[r2SCAN with a full core hole] amorphous InGaZnO4 of low density (4.75 g/cm³), O atom (neighbours Ga at 1.82 Å (which has 4 O), Zn at 1.86 Å (3 O), Zn at 1.88 Å (3 O); 3.32 Å from the defect) at an O vacancy (charge 0; the missing O was bonded to 1 In, 1 Ga and 1 Zn; nearest metals In at 1.7 Å, Ga at 1.7 Å, Zn at 2.4 Å, Ga at 3.0 Å and Zn at 3.7 Å), 1 eV broadening, energy scale calibrated to ZnO's measured peak (remark: not checked against measurements; a learned potential made the glass): peak cross-section of the O K-edge absorption (1st of 3 peaks) = 1.06 Mb, peak cross-section of the O K-edge absorption (2nd of 3 peaks) = 0.92 Mb, peak cross-section of the O K-edge absorption (3rd of 3 peaks) = 0.43 Mb